Computed values

pristine Mo(110) slab, band of the in-plane vibration of H bonded to three Mo (mixed with the up-and-down vibration of H bonded to three Mo; 2 modes per cell) at the reacting site before the step SiH3* → SiH2* + H* (earlier: SiH4 dissociates at its bond to H), lateral cell size 1.1 nm² by GGA-PBEsol (remark: not checked against measurements) → IR intensity per cell with the field normal to the surface 0.1 km/mol
otherwise unpassivated InP(110) surface, reaction Al(CH3)2* → AlCH3* + CH3* (decomposition of an adsorbed fragment; the group's CH3 moves to a surface In atom that is bonded to its site, and its Al atom bonds to a surface P atom that is two bonds from its site) at two bonded surface atoms (In-CH3 and P-Al(CH3)2), 1.47 nm² slab cell by ωB97M-V//r²SCAN+rVV10 (remark: not checked against measurements; the initial surface has a lower form; the surface rearranged as it relaxed) → reaction energy (negative = exothermic) 0.34 eV
indium gallium oxide (amorphous, 2 In per 1 Ga), O atom (neighbours In at 2.16 Å (which has 5 O), In at 2.18 Å (5 O), In at 2.24 Å (5 O), In at 2.44 Å (6 O); 2.33 Å from the defect) at an O vacancy holding one H (charge +1; as H on metal; the missing O was bonded to 2 In and 1 Ga; nearest metals Ga at 1.9 Å, In at 2.3 Å, In at 2.6 Å, In at 3.2 Å and In at 3.4 Å) by HSE06 on r²SCAN geometries (remark: such values missed their lab check; a learned potential made the glass) → ¹⁷O C_Q 2.72 MHz, η (EFG) 0.43
hydroxylated monoclinic ZrO2(-111), with 4.5 bridging OH per nm², band of the Zr-O stretch of O bonded to Hf and Zr (mixed with the symmetric Hf-O stretch of O bonded to Hf and Zr; the higher in wavenumber of 2 such; one mode per cell) at the reacting site after the step O-H* + O-HfCl3* → (O)2HfCl2* + HCl (earlier: HfCl4 binds at O-H and loses Cl as HCl), 1.3 nm² cell by r²SCAN+rVV10 (remark: the product may have lower forms) → average length of the bonds undergoing the stretching vibration 1.941 Å, Cartesian interatomic force constant along the bond 16.2 eV/Å², portion of the band attributable to the stated motion 54 %
initially bare m-WO3(001) after adsorption of 5.5 HBr/nm², reaction HBr(g) → HBr(surface, split or whole), lateral cell area of 1.08 nm² by RPBE//r²SCAN+rVV10 (remark: not checked against measurements) → integral reaction energy at this coverage, averaged from zero coverage -0.04 eV, ΔE_r averaged over the coverage interval starting at 3.7 nm⁻² and ending at this coverage -0.27 eV
CH2CHNH2 adsorbed on the Co/Si termination of CoSi2(110) by detailed balance with unit sticking on optB88-vdW//rev-vdW-DF2 (remark: the same calculation in rev-vdW-DF2 missed its lab check on binding energies) → log10 of the desorption rate constant in s⁻¹ at 200 °C 2.8, log10 of the desorption rate constant in s⁻¹ at 300 °C 5.5, log10 of the desorption rate constant in s⁻¹ at 400 °C 7.4
the aqueous oxidation of the Si-Sb bond of SiH2(OH)-SbH2 (a cluster model of antimony-doped silicon) by ClO⁻, 3 further explicit waters, etchant at 1 mol/L, a second alternative to the lowest path found, multistep oxidation by r²SCAN-D4/SMD//B3LYP-D4 (remark: this method missed its lab check; only the oxidant's O transfer was searched, and its Cl transfer may be much faster) → Δ‡G at 25 °C (greatest increase from the reactants or any preceding local minimum) 39.0 kJ/mol
lone Sb ad-atom directly on GaN(10-10), with no layer in between by r²SCAN+rVV10 (remark: not checked against measurements) → adsorption energy relative to the free atom (negative = bound) -2.364 eV
bare monoclinic HfO2(-111), surface O atom (bonded to 2 Hf, and to C of the adsorbate; level with the adsorbate-free surface's top heavy atom) beside intact adsorbed dicobalt hexacarbonyl tert-butylacetylene, coverage 0.76 per nm² by HSE06 ΔSCF on r²SCAN+rVV10 geometries (remark: its lab check passed, but had no case like this; at best metastable, as a reacted form is lower) → BE(O 1s) relative to E_vac of the surface prior to adsorption (single-line experimental calibration) 536.67 eV, binding energy offset of the oxygen 1s photoemission peak from the substrate's own peak 1.19 eV
amorphous La2Si2O7, reaction Si-O + HF → Si-F + H-O of one molecule with one Si-O bond, at one 1.61 Å bond picked as typical, with the attacked Si bonded to 4 O, and the leaving O to 1 Si and 3 La at angles of 94°, 96° and 145° to the bond by PBE0-D3(BJ) on r²SCAN+rVV10 geometries (remark: the same calculation in r2SCAN+rVV10 missed its lab check on reaction energies; a learned potential made the glass; other bonds change too; the search is unsure in glasses with a metal; the attacked bond doesn't fully break) → reaction energy relative to the gas-phase molecule and the pristine glass (negative = exothermic) 0.63 eV
beta-Ga2O3 (C2/m), Hf on Ga's site next to Zn on Ga's site, charge +1, spin 1/2, on the Ga site with 4 O at a mean 1.84 Å and the Ga site with 6 O at a mean 2.00 Å, about C1 symmetry, nucleus: Ga with 4 O at 1.81 to 1.90 Å, 1.9 Å from the atom with the most spin by PBEsol on HSE06 geometries → C_Q(⁶⁹Ga) 23.4 MHz, atomic spin population (Voronoi partitioning) -0.003 electrons
wet-etch step in which aqueous HF2⁻ breaks the Si-H bond of the silicon model cluster Si(SiH3)3-H, no added explicit waters, c(etchant) = 1 mol dm⁻³, via an associative pathway by PBE0-D3(BJ)/SMD//B3LYP-D4 (remark: this method missed its lab check; with so few waters the separated reactants lie too high, so the etchant seems too reactive) → ΔG(separated reactants → reactant complex) at 25 °C 31.1 kJ/mol, Gibbs energy of activation Δ‡G for TS1 measured from the isolated reactants (formation of the Si-F bond, 25 °C) 80.6 kJ/mol, free energy of the adduct intermediate relative to the isolated reactants at 25 °C 55.4 kJ/mol, G(TS2) − G(separated reactants) for the Si–H bond-breaking and H-transfer step at 25 °C 77.4 kJ/mol, ΔG of the product complex vs. separated reactants (25 °C) -22.5 kJ/mol
HfZrO4 (Pc), Sc on Hf's site next to interstitial H, an ordered alloy, in its lowest form at each charge by HSE (remark: not checked against measurements) → trap level E_t − E_v (0/+1) 0.55 eV, d(E_T − E_V)/dp, +1/0 level -4 meV/GPa, pressure coefficient of the (+1/0) transition level relative to the conduction band, as depth below the CBM 15 meV/GPa
Si2Cl6* scission to SiCl2SiCl3* + Cl* on Si-terminated NbSi2 (10-12) precovered by 7.8 Cl nm⁻², simulation cell of 1.53 nm² in the surface plane by harmonic transition-state theory on optB88-vdW//rev-vdW-DF2 (remark: the same calculation in rev-vdW-DF2 missed its lab check on clean surfaces' barriers; the surface itself rearranges; counts from the reactant's rearranged layer; only an estimate, as no saddle converged; may be too fast, as any rise to the separated fragments isn't counted) → log10 of the probability of reaction per impinging gas molecule at 300 °C, provided the layer does not block it -19.9
zinc-blende BP (F-43m), As on P's site, neutral by PBEsol (partly with r²SCAN force constants) + T-matrix (remark: not checked against measurements) → frequency of the lowest phonon-scattering resonance, sharp or broad, determined from scattering phase shifts 5.9 THz
indium gallium oxide (amorphous, 1 In per 2 Ga), O atom (bonded to 1 In and 2 Ga at 1.85 to 2.13 Å) (the highest in coupling of 3 such), defect-free, melt-quenched sample 8 by HSE06 on r²SCAN geometries (remark: such values missed their lab check; a learned potential made the glass) → ¹⁷O C_Q 6.21 MHz